Computed values

compound; functional; remark; reaction energy (each species adsorbed separately) [eV]
the reaction SiHSiH* → 2 SiH* on Ru(10-11); rev-vdW-DF2; "not checked against measurements; an adsorbate has partly split"; -0.05